PBE0 run on MgHg2STe2 (space group No. 8) finished: theoretical band gap = 1.11 eV